First-principles data

Compound & Symmetry & System & Method & Remark & Surface energy [J/m2] \\
\hline
MgZrNi2Bi2 & I-42d & (110) surface, 8.7 Å film & PET-OMat-S (machine-learned potential) & - & 1.06 \\
Ta-Rh compound TaRh$_2$ & Cmmm & (010) surface, 6.0 Å film & DFT (PBEsol) & - & 2.99 \\
Mg6Pd2Zn & P-3m1 & (11-20) surface, 9.2 Å film & DFT (PBEsol) & - & 0.90 \\
(100) ordered Hg$_{0.75}$Zn$_{0.25}$Te surface & I$\bar{4}$2m & 9.6 Å film & SevenNet-0 (machine-learned potential) & - & 0.24 \\
In4AlN5 & I-4m2 & (100) surface, 3.4 Å film & DFT (PBEsol) & doubtful: the cells may differ in a second way, such as a distortion that only some of them made, so their differences needn't come from the stated change & 1.01 \\
Sc3Si & Pnma & (001) surface, 8.4 Å film & hybrid DFT (HSE06) & doubtful: it includes the strain energy of another functional's geometry & 1.45 \\
Nb-Fe-Pd compound Nb$_2$FePd & P4/mmm & (110) surface, 7.9 Å film & MACE-MPA-0 (machine-learned potential) & - & 1.95 \\
Sc$_2$NiAl$_4$Si$_2$ (scandium nickel aluminum silicide) & I4/mmm & (001) surface, 9.3 Å film & hybrid DFT (HSE06) & doubtful: it includes the strain energy of another functional's geometry & 1.31 \\